DFT results

| Crystal | Space group | Theory | Result |
|---|---|---|---|
| V2MgO4 | P1 | r2SCAN+U | average QTAIM atomic volume of Mg 5.0 Å³; average QTAIM atomic volume of V 8.1 Å³; average QTAIM atomic volume of O 13.4 Å³ |
| In3Pt4Mg | I4/mmm | r²SCAN | average QTAIM atomic volume of Mg 5.4 Å³; average QTAIM atomic volume of Pt 22.0 Å³; average QTAIM atomic volume of In 14.8 Å³ |
| YFe2B6 | Immm | r²SCAN | average QTAIM atomic volume of Y 13.0 Å³; average QTAIM atomic volume of Fe 9.1 Å³; average QTAIM atomic volume of B 8.2 Å³ |
| Ti5H6 | Immm | r²SCAN | average QTAIM atomic volume of Ti 12.9 Å³; average QTAIM atomic volume of H 6.1 Å³ |
| Mo2TlO2Cl7 | Pmmn | r2SCAN+U+rVV10 | average QTAIM atomic volume of Tl 30.2 Å³; average QTAIM atomic volume of Mo 11.5 Å³; average QTAIM atomic volume of O 16.4 Å³; average QTAIM atomic volume of Cl 28.4 Å³ |
| YPdAs2 | P4/nmm | r²SCAN | average QTAIM atomic volume of Y 15.1 Å³; average QTAIM atomic volume of Pd 17.2 Å³; average QTAIM atomic volume of As 23.2 Å³ |
| Fr4NpO5 | I4 | r2SCAN+U | average QTAIM atomic volume of Fr 38.6 Å³; average QTAIM atomic volume of Np 16.9 Å³; average QTAIM atomic volume of O 17.2 Å³ |
| Na6CdGe2 | C2/m | r²SCAN | average QTAIM atomic volume of Na 12.2 Å³; average QTAIM atomic volume of Cd 40.3 Å³; average QTAIM atomic volume of Ge 60.5 Å³ |
| NiV3Nb2 | P63/mmc | r²SCAN | average QTAIM atomic volume of Nb 16.3 Å³; average QTAIM atomic volume of V 12.8 Å³; average QTAIM atomic volume of Ni 15.8 Å³ |
| Pd2Mg3La | P6/mmm | r²SCAN | average QTAIM atomic volume of La 25.7 Å³; average QTAIM atomic volume of Mg 8.7 Å³; average QTAIM atomic volume of Pd 38.1 Å³ |
| YCu3Ga2 | Cmmm | r²SCAN | average QTAIM atomic volume of Y 15.5 Å³; average QTAIM atomic volume of Cu 14.5 Å³; average QTAIM atomic volume of Ga 16.9 Å³ |
| Sr2Ni4GaGe3 | P-4m2 | r²SCAN | average QTAIM atomic volume of Sr 17.1 Å³; average QTAIM atomic volume of Ni 15.8 Å³; average QTAIM atomic volume of Ga 16.7 Å³; average QTAIM atomic volume of Ge 19.6 Å³ |
| IrNi2Sc | P4/mmm | r²SCAN | average QTAIM atomic volume of Sc 9.0 Å³; average QTAIM atomic volume of Ni 12.6 Å³; average QTAIM atomic volume of Ir 19.4 Å³ |
| C14H14BrNO4 | P21 | r2SCAN+rVV10 | average QTAIM atomic volume of C 9.0 Å³; average QTAIM atomic volume of H 6.3 Å³; average QTAIM atomic volume of O 15.7 Å³; average QTAIM atomic volume of N 6.6 Å³; average QTAIM atomic volume of Br 39.5 Å³ |
| IrRhHfMg | F-43m | r²SCAN | average QTAIM atomic volume of Mg 5.0 Å³; average QTAIM atomic volume of Hf 12.3 Å³; average QTAIM atomic volume of Rh 21.1 Å³; average QTAIM atomic volume of Ir 25.3 Å³ |
| NbTiZr2 | Fm-3m | r²SCAN | average QTAIM atomic volume of Zr 19.5 Å³; average QTAIM atomic volume of Ti 16.3 Å³; average QTAIM atomic volume of Nb 28.2 Å³ |
| C12H11Cl3N3Ru | P-1 | r2SCAN+rVV10 | average QTAIM atomic volume of Ru 12.5 Å³; average QTAIM atomic volume of C 10.4 Å³; average QTAIM atomic volume of N 13.4 Å³; average QTAIM atomic volume of H 6.1 Å³; average QTAIM atomic volume of Cl 31.5 Å³ |
| Ti4Cr2C3As3 | C2/c | r²SCAN | average QTAIM atomic volume of Ti 8.8 Å³; average QTAIM atomic volume of Cr 9.4 Å³; average QTAIM atomic volume of C 12.8 Å³; average QTAIM atomic volume of As 20.1 Å³ |
| RbLiPtBr6 | P312 | r2SCAN+rVV10 | average QTAIM atomic volume of Rb 29.3 Å³; average QTAIM atomic volume of Li 3.7 Å³; average QTAIM atomic volume of Pt 16.1 Å³; average QTAIM atomic volume of Br 36.6 Å³ |
| SnCa2Na4As4 | Cc | r2SCAN+rVV10 | average QTAIM atomic volume of Na 10.8 Å³; average QTAIM atomic volume of Ca 15.3 Å³; average QTAIM atomic volume of Sn 22.4 Å³; average QTAIM atomic volume of As 46.9 Å³ |
| VHfBa2S6 | Fm-3m | r²SCAN | average QTAIM atomic volume of Ba 26.1 Å³; average QTAIM atomic volume of Hf 11.8 Å³; average QTAIM atomic volume of V 8.9 Å³; average QTAIM atomic volume of S 26.2 Å³ |
| C6H8N4O2 | P21/c | r2SCAN+rVV10 | average QTAIM atomic volume of C 6.9 Å³; average QTAIM atomic volume of H 2.9 Å³; average QTAIM atomic volume of O 15.9 Å³; average QTAIM atomic volume of N 14.4 Å³ |
| Rh3Mg9La | C2/m | r²SCAN | average QTAIM atomic volume of La 26.2 Å³; average QTAIM atomic volume of Mg 9.6 Å³; average QTAIM atomic volume of Rh 48.4 Å³ |
| HgRb4Br7 | C2/m | r2SCAN+rVV10 | average QTAIM atomic volume of Rb 29.3 Å³; average QTAIM atomic volume of Hg 26.2 Å³; average QTAIM atomic volume of Br 41.6 Å³ |
| Cu3Pd13 | Amm2 | r²SCAN | average QTAIM atomic volume of Pd 15.1 Å³; average QTAIM atomic volume of Cu 11.3 Å³ |
| BiCaKBr6 | P-31c | r2SCAN+rVV10 | average QTAIM atomic volume of K 22.3 Å³; average QTAIM atomic volume of Ca 13.7 Å³; average QTAIM atomic volume of Bi 21.9 Å³; average QTAIM atomic volume of Br 43.2 Å³ |
| Al5Ag13 | Pm | r²SCAN | average QTAIM atomic volume of Ag 18.6 Å³; average QTAIM atomic volume of Al 11.4 Å³ |
| Ga2RuY2 | C2/m | r²SCAN | average QTAIM atomic volume of Y 17.0 Å³; average QTAIM atomic volume of Ru 24.4 Å³; average QTAIM atomic volume of Ga 23.4 Å³ |
| InVO8Se2 | Pm | r²SCAN | average QTAIM atomic volume of In 11.7 Å³; average QTAIM atomic volume of V 7.0 Å³; average QTAIM atomic volume of Se 15.2 Å³; average QTAIM atomic volume of O 14.9 Å³ |
| Ba2MgAu4Ge3 | P-4m2 | r²SCAN | average QTAIM atomic volume of Ba 25.6 Å³; average QTAIM atomic volume of Mg 7.3 Å³; average QTAIM atomic volume of Au 27.9 Å³; average QTAIM atomic volume of Ge 20.2 Å³ |
| TiPdCuZn | F-43m | r²SCAN | average QTAIM atomic volume of Ti 9.9 Å³; average QTAIM atomic volume of Pd 19.0 Å³; average QTAIM atomic volume of Cu 14.3 Å³; average QTAIM atomic volume of Zn 12.8 Å³ |
| 2H-FeAgO2 | P63/mmc | r2SCAN+U | average QTAIM atomic volume of Ag 18.4 Å³; average QTAIM atomic volume of Fe 7.6 Å³; average QTAIM atomic volume of O 12.0 Å³ |